DFT results

LDA run on Pt₃Ag₂, (0001)-cut slab, ca. 12 Å thick, outermost platinum exchanged for ruthenium finished: DOS near EF (about ±0.2 eV) = 1.408 states/eV per atom, spin polarization ratio near the Fermi energy = 14.41 %, maximum atom-resolved spin moment = 0.630 Bohr magnetons